Relaxed structures from a DFT study of Ga on P's site at the P core of the 30° Shockley partial in InP (F-43m)

They can include metastable forms and reference structures, such as a clean host or a free molecule. Learned potentials proposed many of the starting structures, and made any amorphous part.

The defect in the dipole's cell (GaIn288P287, charge +2), relaxed in r2SCAN:
576
Lattice="22.3452 -20.4671 0.9988 21.172 20.4671 -0.9253 0 0 16.707" pbc="T T T"
P 13.011 9.804 -0.404
In 27.54 7.215 -0.251
P 27.511 9.763 -0.254
In 15.442 10.635 -0.275
In 29.91 10.621 -0.343
P 15.473 13.2 -0.253
In 17.953 3.828 -0.15
P 17.89 6.385 -0.223
P 25.139 6.365 -0.186
In 20.308 7.223 -0.188
P 20.284 9.78 -0.206
In 22.697 10.624 -0.201
P 22.704 13.183 -0.165
In 17.9 14.04 -0.174
In 25.113 14.028 -0.198
P 22.802 2.962 -0.097
In 25.202 3.814 -0.124
P 17.976 16.602 -0.081
P 25.154 16.59 -0.113
In 20.406 17.464 -0.059
In 22.932 0.411 0.042
In 15.745 0.427 0.069
In 20.688 -2.985 0.175
In 27.996 -2.994 0.247
P 13.364 -0.438 0.189
In 13.478 -3.008 0.286
P 30.527 -7.223 0.396
P 32.971 -3.749 0.376
In 11.179 -6.571 0.46
In 32.948 -6.342 0.489
P 11.179 -4.069 0.471
P 8.739 -7.312 0.616
In 6.397 -3.06 0.76
In 35.423 -3.018 0.808
P 6.699 -0.481 0.924
In 4.259 0.436 1.036
P 42.976 -0.443 1.107
P 35.731 -0.455 1.181
In 40.584 0.433 1.167
P 4.456 2.988 1.246
Ga 9.785 -0.779 1.349
In 6.884 3.857 1.285
P 6.936 6.409 1.42
In 36.001 3.931 1.469
P 35.986 6.46 1.537
In 33.561 0.673 1.582
In 9.372 7.226 1.613
P 11.894 3.063 1.717
P 33.578 3.153 1.695
In 31.147 7.275 1.713
P 31.135 9.813 1.734
In 11.801 10.673 1.668
P 14.256 6.42 1.767
P 28.76 6.391 1.838
P 16.662 9.802 1.825
In 26.29 10.586 1.842
In 28.793 3.845 1.882
In 14.33 3.866 1.851
P 21.512 6.365 1.91
In 16.68 7.245 1.855
In 23.919 7.205 1.9
P 23.884 9.756 1.887
In 19.083 10.635 1.882
P 26.269 13.13 1.88
P 19.101 13.195 1.916
In 21.518 14.041 1.934
P 19.168 2.97 1.959
P 26.416 2.963 1.972
In 21.579 3.813 1.978
P 21.582 16.601 2.025
In 23.998 17.457 2.001
P 24.181 -0.443 2.128
P 31.394 -0.433 2.096
In 19.314 0.421 2.135
In 26.577 0.415 2.106
In 21.969 -16.616 2.243
P 16.91 -0.429 2.183
In 11.981 0.565 2.161
P 19.553 -17.477 2.284
P 22.019 -14.059 2.329
In 24.436 -13.207 2.34
In 21.993 -6.389 2.339
P 21.925 -3.835 2.265
In 17.07 -2.982 2.292
In 24.336 -2.995 2.279
In 17.225 -13.172 2.381
P 17.207 -10.626 2.413
P 24.453 -10.648 2.371
In 19.617 -9.783 2.368
In 26.871 -9.8 2.42
P 19.582 -7.231 2.351
P 26.863 -7.237 2.39
In 14.736 -6.391 2.433
P 14.674 -3.836 2.385
P 29.251 -3.824 2.371
In 31.682 -2.992 2.427
In 29.285 -6.394 2.467
In 9.827 -3.128 2.466
P 31.73 -10.667 2.564
In 12.374 -9.82 2.554
P 12.349 -7.278 2.591
P 34.165 -7.215 2.606
In 7.503 -6.542 2.723
In 36.603 -6.41 2.825
P 7.486 -4.018 2.815
P 36.657 -3.838 2.908
In 39.107 -3.009 3.004
In 7.843 0.567 3.026
P 3.042 -0.447 3.091
In 0.64 0.435 3.141
P 39.316 -0.446 3.221
In 36.957 0.48 3.296
P 8.147 3.05 3.414
P 37.12 3.018 3.551
In 34.786 7.269 3.65
P 10.589 6.374 3.742
In 10.624 3.807 3.776
In 32.328 3.941 3.803
P 32.367 6.464 3.794
In 13.016 7.238 3.842
P 13.013 9.809 3.779
In 29.924 10.63 3.837
In 27.541 7.23 3.929
P 27.519 9.777 3.923
In 15.44 10.645 3.904
P 15.462 13.212 3.926
P 15.516 2.972 3.975
P 29.992 2.999 3.987
In 17.944 3.813 4.035
P 17.884 6.373 3.956
P 25.142 6.371 3.988
In 20.302 7.217 3.994
P 20.283 9.775 3.973
In 22.696 10.622 3.98
P 22.709 13.182 4.016
In 17.891 14.043 4.003
In 25.119 14.031 3.984
P 22.804 2.964 4.073
In 25.199 3.821 4.051
P 17.952 16.606 4.093
P 25.172 16.596 4.075
In 20.379 17.465 4.116
P 27.782 -0.452 4.22
P 20.565 -0.441 4.205
In 15.595 0.418 4.216
In 22.957 0.414 4.198
In 30.139 0.466 4.16
P 23.16 -17.476 4.329
In 25.585 -16.619 4.34
In 20.703 -2.992 4.344
P 13.133 -0.415 4.304
In 18.369 -16.602 4.381
P 25.642 -14.061 4.431
In 20.815 -13.197 4.421
P 23.211 -7.238 4.434
In 18.369 -6.391 4.44
P 18.302 -3.839 4.369
P 25.57 -3.84 4.386
In 13.415 -2.972 4.438
In 27.989 -3.004 4.435
P 18.401 -14.049 4.461
In 28.061 -13.204 4.502
P 20.819 -10.641 4.455
P 28.091 -10.642 4.521
In 16 -9.792 4.512
In 23.234 -9.795 4.455
P 15.966 -7.243 4.501
In 25.628 -6.4 4.467
P 13.602 -10.664 4.607
In 30.517 -9.798 4.635
P 30.525 -7.223 4.579
P 11.014 -3.797 4.644
P 32.974 -3.76 4.577
In 11.105 -6.373 4.654
In 32.949 -6.354 4.675
P 8.732 -7.294 4.804
In 6.418 -3.047 4.916
In 35.425 -3.006 4.998
P 6.717 -0.467 5.061
In 4.279 0.431 5.17
P 42.897 -0.439 5.262
In 40.506 0.437 5.333
P 35.703 -0.439 5.364
P 4.458 2.985 5.424
In 6.882 3.86 5.516
P 6.933 6.414 5.602
In 35.992 3.924 5.673
P 35.983 6.454 5.731
In 9.366 7.234 5.806
In 33.539 0.673 5.886
P 11.842 2.898 5.931
P 33.565 3.155 5.891
In 31.141 7.278 5.897
P 31.137 9.813 5.91
In 11.8 10.674 5.85
In 14.274 3.803 6.04
P 14.232 6.369 5.951
P 28.754 6.394 6.013
In 16.659 7.219 6.031
P 16.65 9.782 5.998
In 26.307 10.611 6.02
P 19.184 2.972 6.133
P 26.402 2.963 6.146
In 28.776 3.85 6.079
P 21.523 6.37 6.086
In 23.931 7.215 6.078
P 23.901 9.769 6.064
In 19.072 10.624 6.057
P 19.093 13.186 6.087
P 26.298 13.163 6.062
In 21.508 14.038 6.107
In 21.593 3.816 6.154
P 21.565 16.598 6.191
In 23.975 17.468 6.168
P 16.938 -0.434 6.259
P 24.15 -0.449 6.305
P 31.363 -0.447 6.282
In 19.338 0.42 6.264
In 26.535 0.414 6.284
In 21.948 -16.612 6.419
P 21.918 -3.839 6.445
In 17.075 -2.985 6.438
P 19.531 -17.477 6.461
P 22.009 -14.056 6.505
In 24.425 -13.201 6.516
P 24.447 -10.644 6.547
In 19.615 -9.787 6.548
P 19.578 -7.234 6.532
In 21.989 -6.393 6.518
P 14.68 -3.847 6.493
In 24.328 -2.999 6.458
In 12.093 0.393 6.533
In 17.221 -13.176 6.564
P 17.205 -10.629 6.597
In 26.867 -9.8 6.602
P 26.858 -7.238 6.569
In 14.747 -6.402 6.584
P 29.242 -3.828 6.556
In 31.674 -3.002 6.628
P 31.728 -10.663 6.747
In 12.378 -9.833 6.689
P 12.358 -7.292 6.678
In 29.28 -6.397 6.651
P 34.164 -7.216 6.792
In 7.526 -6.467 6.904
In 9.927 -3.117 6.881
In 36.596 -6.396 7.008
P 7.527 -3.92 7.007
P 36.643 -3.825 7.103
In 39.094 -3.003 7.186
P 2.99 -0.435 7.207
In 0.6 0.438 7.271
In 7.684 0.449 7.268
P 39.288 -0.442 7.408
In 36.913 0.461 7.538
P 8.097 2.968 7.599
P 9.931 -0.642 7.733
P 37.108 3.007 7.745
In 34.772 7.286 7.839
In 10.57 3.753 7.949
P 10.577 6.333 7.913
In 32.325 3.944 8.013
P 32.356 6.473 7.97
In 13 7.219 8.017
P 13.007 9.793 7.956
In 29.912 10.628 8.009
P 15.555 2.977 8.145
P 17.895 6.388 8.13
In 27.542 7.221 8.115
P 20.285 9.78 8.148
P 27.515 9.77 8.102
In 15.435 10.634 8.077
P 15.464 13.201 8.095
P 29.983 2.997 8.157
In 17.967 3.836 8.204
In 25.204 3.815 8.24
P 25.142 6.367 8.168
In 20.313 7.225 8.169
In 22.698 10.623 8.155
P 22.699 13.18 8.19
In 17.892 14.039 8.176
In 25.106 14.026 8.158
P 25.129 16.582 8.242
In 30.093 0.458 8.33
P 22.805 2.962 8.255
P 17.96 16.601 8.262
In 20.384 17.468 8.291
P 27.734 -0.453 8.38
P 20.531 -0.433 8.386
In 15.854 0.441 8.379
In 22.935 0.41 8.384
P 23.144 -17.475 8.497
In 25.566 -16.61 8.507
P 18.284 -3.83 8.54
In 20.69 -2.985 8.519
P 13.516 -0.482 8.463
In 18.347 -16.607 8.564
P 18.398 -14.053 8.642
P 25.634 -14.055 8.602
In 20.809 -13.199 8.601
P 20.817 -10.644 8.633
In 23.231 -9.798 8.634
P 23.206 -7.242 8.612
In 18.36 -6.385 8.617
In 25.621 -6.401 8.645
P 25.559 -3.844 8.563
In 13.545 -3.038 8.623
In 27.974 -2.998 8.616
In 28.057 -13.208 8.685
P 28.088 -10.645 8.701
In 15.99 -9.787 8.691
P 15.953 -7.234 8.676
P 13.584 -10.637 8.783
In 30.514 -9.798 8.817
P 30.524 -7.225 8.759
In 11.179 -6.579 8.816
P 11.226 -4.064 8.813
P 32.981 -3.757 8.762
In 32.948 -6.344 8.857
P 8.741 -7.299 8.97
In 6.348 -3.019 9.097
In 35.426 -2.933 9.193
P 6.387 -0.455 9.241
P 42.933 -0.438 9.437
In 4.061 0.47 9.358
In 40.544 0.431 9.491
P 35.612 -0.387 9.577
P 4.414 3.003 9.602
In 6.866 3.835 9.677
P 6.925 6.392 9.782
In 35.936 3.895 9.862
P 35.981 6.437 9.902
P 9.98 -0.652 9.978
In 9.362 7.211 9.976
In 11.796 10.668 10.026
P 11.896 2.925 10.07
P 33.532 3.121 10.053
P 14.246 6.385 10.121
In 31.139 7.291 10.072
P 31.134 9.827 10.085
In 14.307 3.827 10.201
P 28.761 6.382 10.195
In 16.67 7.229 10.207
P 16.655 9.789 10.174
P 23.905 9.774 10.24
In 19.076 10.63 10.234
In 26.312 10.621 10.198
P 26.308 13.175 10.229
P 19.185 2.976 10.313
P 26.419 2.963 10.332
In 21.594 3.82 10.335
In 28.808 3.83 10.279
P 21.526 6.375 10.264
In 23.935 7.22 10.257
P 19.093 13.19 10.265
In 21.508 14.04 10.285
P 31.265 -0.459 10.389
P 21.564 16.599 10.372
In 23.975 17.462 10.351
P 16.959 -0.427 10.523
P 24.151 -0.446 10.487
In 12.249 0.409 10.467
In 19.355 0.426 10.488
In 26.544 0.412 10.471
P 19.53 -17.481 10.634
In 21.941 -16.613 10.594
P 21.911 -3.837 10.619
In 17.102 -2.981 10.64
In 24.322 -2.997 10.635
P 22.007 -14.058 10.682
In 17.212 -13.181 10.743
In 24.422 -13.206 10.695
P 24.442 -10.648 10.726
In 19.612 -9.787 10.724
P 19.575 -7.233 10.706
P 26.848 -7.244 10.746
In 21.986 -6.392 10.694
P 14.714 -3.853 10.733
P 29.223 -3.842 10.73
In 33.512 0.656 10.683
P 17.203 -10.631 10.77
In 26.86 -9.803 10.778
In 14.758 -6.407 10.782
In 29.268 -6.401 10.826
In 9.968 -3.126 10.799
In 31.639 -2.967 10.775
P 31.727 -10.68 10.921
In 12.383 -9.835 10.902
P 12.371 -7.296 10.926
P 34.166 -7.221 10.967
In 7.538 -6.449 11.068
P 7.563 -3.897 11.13
In 36.601 -6.404 11.175
In 7.832 0.42 11.157
P 36.667 -3.839 11.258
In 39.117 -3.009 11.361
P 2.952 -0.444 11.448
In 0.575 0.439 11.494
P 39.384 -0.458 11.579
In 36.996 0.383 11.656
P 8.147 2.922 11.737
P 37.112 2.96 11.905
In 34.783 7.271 12.006
In 10.604 3.734 12.099
P 10.587 6.318 12.08
P 13.009 9.791 12.13
In 32.382 3.986 12.172
P 32.355 6.507 12.152
In 13.004 7.216 12.19
In 29.924 10.648 12.186
P 15.532 2.974 12.325
P 30.043 2.964 12.342
P 17.89 6.379 12.307
P 25.15 6.372 12.345
In 20.307 7.223 12.345
In 27.55 7.232 12.285
P 20.287 9.781 12.324
P 27.524 9.783 12.278
In 15.436 10.633 12.253
In 22.7 10.629 12.33
P 15.465 13.199 12.271
In 25.126 14.042 12.33
P 22.811 2.966 12.434
In 17.953 3.821 12.384
In 25.21 3.819 12.414
P 22.715 13.189 12.363
In 17.891 14.038 12.357
P 25.188 16.603 12.406
In 30.123 0.392 12.52
P 17.962 16.599 12.451
In 20.386 17.464 12.476
P 27.738 -0.454 12.583
P 20.562 -0.434 12.585
In 15.685 0.427 12.574
In 22.958 0.416 12.574
P 23.135 -17.473 12.676
In 18.334 -16.619 12.735
In 25.556 -16.605 12.691
P 18.304 -3.832 12.735
P 25.553 -3.846 12.741
In 20.706 -2.986 12.706
P 13.267 -0.446 12.661
P 18.398 -14.06 12.817
P 25.631 -14.05 12.786
In 20.808 -13.203 12.78
P 20.813 -10.646 12.812
In 23.228 -9.799 12.812
P 23.202 -7.242 12.791
In 18.372 -6.386 12.799
In 25.618 -6.402 12.822
In 13.484 -3 12.802
In 27.968 -2.999 12.789
In 28.056 -13.204 12.857
P 28.09 -10.641 12.874
In 16.004 -9.787 12.871
P 15.969 -7.237 12.866
P 30.531 -7.219 12.928
P 32.991 -3.731 12.911
P 13.61 -10.662 12.961
In 30.516 -9.793 12.986
In 11.131 -6.408 12.986
In 32.95 -6.321 13.021
P 11.088 -3.839 12.969
P 8.737 -7.273 13.145
In 6.432 -3.011 13.259
P 6.68 -0.445 13.315
In 35.463 -2.981 13.353
In 4.269 0.434 13.474
In 33.605 0.652 13.499
P 42.939 -0.445 13.661
In 40.55 0.43 13.704
P 35.854 -0.473 13.788
P 4.452 2.985 13.758
In 6.892 3.825 13.812
P 6.937 6.387 13.937
In 35.971 3.909 14.006
P 35.992 6.448 14.08
In 9.367 7.222 14.132
P 33.587 3.101 14.226
In 11.798 10.674 14.195
P 11.86 2.911 14.263
P 14.239 6.375 14.299
In 31.139 7.292 14.253
P 31.134 9.826 14.263
In 14.282 3.812 14.385
In 28.813 3.829 14.403
P 21.522 6.371 14.439
P 28.761 6.382 14.367
In 16.664 7.224 14.383
In 23.931 7.216 14.43
P 16.654 9.786 14.35
P 23.9 9.77 14.415
In 19.076 10.629 14.409
In 26.306 10.612 14.373
P 19.101 13.191 14.442
P 26.297 13.163 14.41
P 19.18 2.973 14.488
P 26.423 2.964 14.507
In 21.59 3.817 14.509
In 21.518 14.044 14.458
P 21.592 16.606 14.545
In 24.01 17.469 14.512
P 31.496 -0.377 14.6
In 19.324 0.422 14.647
P 16.918 -0.426 14.67
P 24.161 -0.445 14.682
In 26.552 0.415 14.661
P 19.535 -17.479 14.809
In 21.947 -16.615 14.775
P 21.918 -3.836 14.808
In 17.078 -2.979 14.81
In 24.329 -2.996 14.817
In 12.127 0.406 14.802
P 22.012 -14.058 14.862
In 17.222 -13.175 14.915
In 24.427 -13.201 14.877
P 24.449 -10.643 14.903
In 19.616 -9.784 14.905
P 19.578 -7.23 14.892
P 26.863 -7.233 14.919
In 21.989 -6.39 14.876
P 14.684 -3.836 14.894
P 29.257 -3.817 14.894
In 31.674 -2.917 14.93
P 17.207 -10.627 14.955
In 12.381 -9.834 15.04
In 26.869 -9.794 14.952
P 12.362 -7.296 15.031
In 14.746 -6.394 14.952
In 29.285 -6.383 14.994
P 31.729 -10.672 15.089
P 34.165 -7.215 15.134
In 9.946 -3.164 15.164
In 7.527 -6.472 15.257
P 7.534 -3.928 15.338
In 36.606 -6.42 15.358
P 36.671 -3.857 15.446
In 39.114 -3.007 15.545
In 7.751 0.464 15.464
P 3.105 -0.436 15.598
P 9.977 -0.672 15.685
In 0.682 0.428 15.664
P 39.374 -0.455 15.792
In 37.015 0.463 15.848
P 8.113 2.973 15.923
P 37.135 3.008 16.078
P 10.58 6.355 16.25
In 34.776 7.298 16.171
In 10.577 3.782 16.27
In 32.363 3.934 16.288
P 32.367 6.467 16.321
In 13.006 7.231 16.363
P 15.539 2.974 16.5
P 30.017 3.001 16.512
In 30.188 0.458 16.629
P 27.814 -0.442 16.746
P 23.164 -17.479 16.849
P 20.526 -0.433 16.758
In 18.37 -16.604 16.914
In 25.588 -16.625 16.854
P 18.281 -3.827 16.91
P 25.578 -3.836 16.917
P 18.408 -14.05 16.993
P 25.645 -14.065 16.958
In 20.818 -13.196 16.957
In 28.068 -13.213 17.02
P 20.824 -10.641 16.988
P 28.093 -10.648 17.046
In 15.988 -9.779 17.045
In 23.238 -9.794 16.989
P 15.948 -7.227 17.043
P 23.216 -7.237 16.966
In 18.356 -6.381 16.976
In 25.633 -6.394 16.996
P 13.58 -10.625 17.142
In 30.518 -9.799 17.16
